Simulation summary

the gas-phase oxygen transfer WOF4 + CO → WF4 + CO2 / transition-state theory with Eckart tunneling on PBE0-D3(BJ)//ωB97X-D3(BJ) (remark: the same calculation in ωB97M-V missed its lab check on rates; part of the path wasn't followed, so the barrier may be higher; a far lower saddle may exist) / log10 of the rate constant in cm³ molecule⁻¹ s⁻¹ (100 °C, high-pressure limit) -33.6 / log10 of the rate constant in cm³ molecule⁻¹ s⁻¹ (200 °C, high-pressure limit) -29.4 / log10 of the rate constant in cm³ molecule⁻¹ s⁻¹ (300 °C, high-pressure limit) -26.6 / log10 of the rate constant in cm³ molecule⁻¹ s⁻¹ (400 °C, high-pressure limit) -24.6
ligand redistribution TiF4(g) + Al(C2H5)3(g) → Ti(C2H5)F3(g) + Al(C2H5)2F(g) / transition-state theory with Eckart tunneling on PW6B95-D3(BJ)//ωB97X-D3(BJ) (remark: not checked against measurements; overstated, as the saddle lies below the reactants) / log10 of the rate constant in cm³ molecule⁻¹ s⁻¹ (100 °C, high-pressure limit) -9.5 / log10 of the rate constant in cm³ molecule⁻¹ s⁻¹ (200 °C, high-pressure limit) -9.6 / log10 of the rate constant in cm³ molecule⁻¹ s⁻¹ (300 °C, high-pressure limit) -9.9 / log10 of the rate constant in cm³ molecule⁻¹ s⁻¹ (400 °C, high-pressure limit) -10.5
gas-phase reaction C6H5NH2 + cyclo[CH2SiH2CH2SiH2] → C6H5NHSiH2CH2SiH2CH3, second reactant: a molecular model of a carbosilane ring of two Si; surface modeled: a low-k organosilicate / transition-state theory with Eckart tunneling on PBE0-D3(BJ)//ωB97X-D3(BJ) (remark: not checked against measurements) / log10 of the rate constant in cm³ molecule⁻¹ s⁻¹ (100 °C, high-pressure limit) -33.9 / log10 of the rate constant in cm³ molecule⁻¹ s⁻¹ (200 °C, high-pressure limit) -30.0 / log10 of the rate constant in cm³ molecule⁻¹ s⁻¹ (300 °C, high-pressure limit) -27.4 / log10 of the rate constant in cm³ molecule⁻¹ s⁻¹ (400 °C, high-pressure limit) -25.6
the gas-phase reaction Hf(CH3)2Cp2 + SiF(OH)(OSiH3)2 → Hf(OSiF(OSiH3)2)(CH3)2Cp + CpH, second reactant: a molecular model of a silanol beside a fluoride; surface modeled: silica / transition-state theory with Eckart tunneling on PW6B95-D3(BJ)//ωB97X-D3(BJ) (remark: not checked against measurements; part of the path wasn't followed, so the barrier may be higher) / log10 of the rate constant in cm³ molecule⁻¹ s⁻¹ (100 °C, high-pressure limit) -25.5 / log10 of the rate constant in cm³ molecule⁻¹ s⁻¹ (200 °C, high-pressure limit) -23.8 / log10 of the rate constant in cm³ molecule⁻¹ s⁻¹ (300 °C, high-pressure limit) -22.7 / log10 of the rate constant in cm³ molecule⁻¹ s⁻¹ (400 °C, high-pressure limit) -21.8
gas-phase reaction Ru(EtCp)(dmpd) + C6H5OH → Ru(OC6H5)(EtCp) + Hdmpd, second reactant: a molecular model of a phenolic hydroxyl; surface modeled: an oxidised carbon mask, or a resist; Hdmpd: 2,4-dimethyl-1,3-pentadiene, dmpd: 2,4-dimethylpentadienyl / transition-state theory with Eckart tunneling on ωB97M-V//ωB97X-D3(BJ) (remark: not checked against measurements; part of the path wasn't followed, so the barrier may be higher) / log10 of the rate constant in cm³ molecule⁻¹ s⁻¹ (100 °C, high-pressure limit) -27.4 / log10 of the rate constant in cm³ molecule⁻¹ s⁻¹ (200 °C, high-pressure limit) -24.2 / log10 of the rate constant in cm³ molecule⁻¹ s⁻¹ (300 °C, high-pressure limit) -22.7 / log10 of the rate constant in cm³ molecule⁻¹ s⁻¹ (400 °C, high-pressure limit) -21.8
the gas-phase reaction HfCp2Cl2 + Si(OH)(CH3)(OSiH3)2 → Hf(OSi(CH3)(OSiH3)2)Cp2Cl + HCl, second reactant: a molecular model of a silanol beside a methyl; surface modeled: a low-k organosilicate / transition-state theory with Eckart tunneling on r²SCAN-D4//ωB97X-D3(BJ) (remark: not checked against measurements; overstated, as the saddle lies below the reactants) / log10 of the rate constant in cm³ molecule⁻¹ s⁻¹ (100 °C, high-pressure limit) -16.8 / log10 of the rate constant in cm³ molecule⁻¹ s⁻¹ (200 °C, high-pressure limit) -17.0 / log10 of the rate constant in cm³ molecule⁻¹ s⁻¹ (300 °C, high-pressure limit) -17.1 / log10 of the rate constant in cm³ molecule⁻¹ s⁻¹ (400 °C, high-pressure limit) -17.2
the gas-phase abstraction Si(CH3)3(N(CH3)2) + H → Si(CH3)3(N(CH2)(CH3)) + H2 / transition-state theory with Eckart tunneling on PW6B95-D3(BJ)//ωB97X-D3(BJ) / log10 of the rate constant in cm³ molecule⁻¹ s⁻¹ (100 °C, high-pressure limit) -11.0 / log10 of the rate constant in cm³ molecule⁻¹ s⁻¹ (200 °C, high-pressure limit) -10.9 / log10 of the rate constant in cm³ molecule⁻¹ s⁻¹ (300 °C, high-pressure limit) -10.8 / log10 of the rate constant in cm³ molecule⁻¹ s⁻¹ (400 °C, high-pressure limit) -10.8
gas-phase reaction MoO2Br2 + SiH3OSiOSiH3 → MoO2(SiBr(OSiH3)2)Br, second reactant: a molecular model of a twofold Si, which is a silylene; surface modeled: silica / transition-state theory with Eckart tunneling on PBE0-D3(BJ)//ωB97X-D3(BJ) (remark: not checked against measurements; in ωB97M-V at 300 °C it's limited by collisions, so only an upper bound; overstated, as the saddle lies below the reactants) / log10 of the rate constant in cm³ molecule⁻¹ s⁻¹ (100 °C, high-pressure limit) -9.6 / log10 of the rate constant in cm³ molecule⁻¹ s⁻¹ (200 °C, high-pressure limit) -9.6 / log10 of the rate constant in cm³ molecule⁻¹ s⁻¹ (300 °C, high-pressure limit) -9.5 / log10 of the rate constant in cm³ molecule⁻¹ s⁻¹ (400 °C, high-pressure limit) -9.5
ligand redistribution MoO2Br2(g) + AlH3(g) → MoH(O)2Br(g) + AlH2Br(g) / transition-state theory with Eckart tunneling on PBE0-D3(BJ)//ωB97X-D3(BJ) (remark: not checked against measurements; in ωB97M-V at 300 °C it's limited by collisions, so only an upper bound; overstated, as the saddle lies below the reactants) / log10 of the rate constant in cm³ molecule⁻¹ s⁻¹ (100 °C, high-pressure limit) -9.4 / log10 of the rate constant in cm³ molecule⁻¹ s⁻¹ (200 °C, high-pressure limit) -9.3 / log10 of the rate constant in cm³ molecule⁻¹ s⁻¹ (300 °C, high-pressure limit) -9.3 / log10 of the rate constant in cm³ molecule⁻¹ s⁻¹ (400 °C, high-pressure limit) -9.3
gas-phase ligand exchange RhCp(CO)2 + AlH3 → RhH(CO)2 + AlH2Cp / transition-state theory with Eckart tunneling on r²SCAN-D4//ωB97X-D3(BJ) (remark: not checked against measurements; in ωB97M-V at 300 °C it's limited by the products' separation, so only an upper bound; part of the path wasn't followed, so the barrier may be higher; overstated, as the saddle lies below the reactants) / log10 of the rate constant in cm³ molecule⁻¹ s⁻¹ (100 °C, high-pressure limit) -20.7 / log10 of the rate constant in cm³ molecule⁻¹ s⁻¹ (200 °C, high-pressure limit) -17.8 / log10 of the rate constant in cm³ molecule⁻¹ s⁻¹ (300 °C, high-pressure limit) -15.9 / log10 of the rate constant in cm³ molecule⁻¹ s⁻¹ (400 °C, high-pressure limit) -14.6
gas-phase protolysis Rh(acac)(cod) + HI → Rh(cod)I + Hacac, Hacac: acetylacetone (enol), acac: acetylacetonate, cod: 1,5-cyclooctadiene / transition-state theory with Eckart tunneling on PW6B95-D3(BJ)//ωB97X-D3(BJ) (remark: the same calculation in ωB97M-V missed its lab check on rates) / log10 of the rate constant in cm³ molecule⁻¹ s⁻¹ (100 °C, high-pressure limit) -15.7 / log10 of the rate constant in cm³ molecule⁻¹ s⁻¹ (200 °C, high-pressure limit) -15.4 / log10 of the rate constant in cm³ molecule⁻¹ s⁻¹ (300 °C, high-pressure limit) -15.2 / log10 of the rate constant in cm³ molecule⁻¹ s⁻¹ (400 °C, high-pressure limit) -15.0
ligand redistribution GeCl4(g) + SiH(CH3)3(g) → GeHCl3(g) + SiCl(CH3)3(g) / transition-state theory with Eckart tunneling on CCSD(T)//ωB97X-D3(BJ) (remark: not checked against measurements; its basis overbinds saddles with such heavy atoms, so the barrier is probably too low) / log10 of the rate constant in cm³ molecule⁻¹ s⁻¹ (100 °C, high-pressure limit) -36.1 / log10 of the rate constant in cm³ molecule⁻¹ s⁻¹ (200 °C, high-pressure limit) -31.5 / log10 of the rate constant in cm³ molecule⁻¹ s⁻¹ (300 °C, high-pressure limit) -28.4 / log10 of the rate constant in cm³ molecule⁻¹ s⁻¹ (400 °C, high-pressure limit) -26.3